Calculated properties

Zr at the Hf position next to an O self-interstitial (Zr$_\text{Hf}$–O$_\text{i}$) in monoclinic HfO$_{2}$ (#14) (charge +1, spin 1/2, about C1 symmetry, nucleus: Hf with 8 O at 2.06 to 2.58 Å, 2.58 Å from the atom with the most spin) was studied in r²SCAN on HSE06 geometries (remark: this charge is never the stable one; the isotropic part lacks core polarization), where its ¹⁷⁷Hf isotropic hyperfine parameter a$_{iso}$ equals -4.46 MHz and its dipolar ¹⁷⁷Hf hyperfine coupling constant T (A∥ = a$_{iso}$ + 2T) equals -0.19 MHz.